Calculated properties

Crystal  Space group  Case  Functional  Mean dopant–neighbour distance over the 6 closest atoms [Å]  per-atom volume change ΔV/V0 [%]
MgNi2AuN  P4/mmm, tetragonal  arsenic substituting for nitrogen, 25% As substitution  DFT (r2SCAN)  2.458  10.18